DFT results

Crystal  Symmetry  Theory  Result  measured
HfRh3In2  Cmmm  DFT (PBEsol)  power reflection coefficient at 589 nm 46.61 %; real refractive index (589 nm) 3.592; extinction coefficient κ (λ = 589 nm) 2.414; real refractive index (193 nm) 1.929; extinction coefficient κ (λ = 193 nm) 2.274  -
SnAuCu4  C2  r2SCAN meta-GGA  power reflection coefficient at 589 nm 71.14 %; real refractive index (589 nm) 1.643; extinction coefficient κ (λ = 589 nm) 3.973; real refractive index (193 nm) 1.308; extinction coefficient κ (λ = 193 nm) 1.857  -
beta-GaN  -  HSE06+BSE  power reflection coefficient at 589 nm 17.99 %; real refractive index (589 nm) 2.473  refractive index 2.3 (zincblende, at 1550 nm)
PbHfO3  R-3c  HSE06+BSE  power reflection coefficient at 589 nm 20.79 %; real refractive index (589 nm) 2.676  -